{"compound": "Ge5Si", "space_group": "No. 12", "method": "HSE06", "ΔEf [eV/atom]": 0.01}
{"compound": "(110) CrNiN2 surface", "space_group": "No. 122", "system": "4.5 Å film", "method": "r2SCAN", "remark": "doubtful", "magnetization M [μB per atom]": 0.08}
{"compound": "ScPd5Ge2", "space_group": "Immm", "method": "PBEsol+DMFT", "largest long-lived d-shell local moment in the paramagnetic state [μ_B]": 0.023, "maximum short-time (τ = 0) d-shell moment [μ_B]": 0.727, "quasiparticle mass enhancement": 1.023}
{"compound": "(100) La3Fe2N3P2 surface", "space_group": "No. 139", "system": "5.6 Å film", "method": "HISS", "maximum site-projected spin moment [μ_B]": 2.760}
{"compound": "Fe7Pt6Pd", "space_group": "P4/mmm", "system": "Ru substituting for Fe (site 1 of 4), 7.14% Ru", "method": "PBEsol", "cell parameter a [Å]": 2.682, "c-axis length [Å]": 26.18, "average distance from the impurity site to the 12 nearest atoms [Å]": 2.693, "change in average atomic volume [%]": 0.326}
{"compound": "NaO", "space_group": "Cmce", "system": "(110) surface, 6.4 Å film", "method": "MACE-MPA-0 (machine-learned potential)", "surface energy per unit area [J m-2]": 0.50}
{"compound": "PtPd4Ni4", "space_group": "No. 139", "method": "LDA", "density of electronic states g(E) within roughly 0.4 eV on either side of the Fermi level [states/eV per atom]": 1.565, "spin polarization near the Fermi level [%]": -49.19, "maximum site-projected spin moment [μ_B]": 0.773}
{"compound": "(110) TaW2Mo4 surface", "space_group": "No. 107", "system": "11.1 Å film", "method": "PBEsol", "surface energy per unit area [J m-2]": 3.28}
{"compound": "Mg2Cd3S5", "space_group": "I-4m2", "system": "(100) surface, 6.1 Å film", "method": "HSE06", "theoretical E_gap [eV]": 3.07}
{"compound": "ZrBi", "space_group": "No. 198", "system": "neutral bismuth monovacancy, 32-atom cell, Zr-rich", "method": "r2SCAN+D3(BJ)-ATM+SOC", "remark": "doubtful: it includes the strain energy of another functional's geometry", "formation energy [eV]": 1.92}
{"compound": "Zr4BN2", "space_group": "No. 63", "system": "carbon incorporated on the nitrogen sublattice, 1 in 12", "method": "r2SCAN", "ΔE_sub [eV]": 1.89}
{"compound": "(10-11) Mg4Pt2Ag surface", "space_group": "No. 166", "system": "11.5 Å film", "method": "TM", "electron work function [eV]": 3.55}
{"compound": "In4AsPSb2", "space_group": "No. 82", "method": "PET-OMAD-S (machine-learned potential)", "ΔEf [eV/atom]": -0.12}
{"compound": "KAuC2", "space_group": "No. 123", "method": "r2SCAN", "atomic volume [Å^3/atom]": 23.5}
{"compound": "MgAg2TiS4", "space_group": "No. 82", "method": "AM05", "atomic volume [Å^3/atom]": 22.1}
{"compound": "MgPb2S2Se", "space_group": "No. 164", "system": "neutral lead-on-sulfur antisite defect, 24-atom cell", "method": "CAM-B3LYP", "remark": "doubtful: the moment doesn't fit the electron count, so bands are partly filled on this k-mesh", "total magnetization of the cell [μ_B]": 0.986, "maximum site-projected spin moment [μ_B]": 0.225}